According to HSE06, hexagonal Al$_{2}$GaLa$_{2}$Sb (space group P$\bar{6}$m2, #187) has a calculated VBM–CBM gap of 0.00 eV.
At the PBEsol level, Y3Pt2AuIn3 (space group P-62m) shows a calculated VBM–CBM gap of 0.00 eV.
At the HISS level, tetragonal CClN (space group I4mm, #107) (under 4 GPa) shows a calculated VBM–CBM gap of 6.60 eV.
At the r2SCAN+D3(BJ) level, triclinic C$_{8}$H$_{9}$NS (space group P$\bar{1}$, #2) shows a calculated VBM–CBM gap of 2.53 eV.
According to sX-LDA, AgAlSe2O8 (space group C2/m) (at 4 GPa) has a calculated VBM–CBM gap of 4.52 eV.
According to r2SCAN, InGaPAs (space group Pmm2) (+1.6% biaxial strain in the (001) plane) has a calculated VBM–CBM gap of 0.67 eV.
At the r2SCAN level, Pb7Se3Te4 (space group R-3m) (+1.6% uniaxial strain along [0001]) shows a calculated VBM–CBM gap of 0.79 eV.
According to vdW-DF2, triclinic Ga$_{2}$Si$_{4}$O$_{11}$ (space group P$\bar{1}$, #2) (lattice fixed to that of Al$_{2}$Si$_{4}$O$_{11}$) has a calculated VBM–CBM gap of 4.17 eV.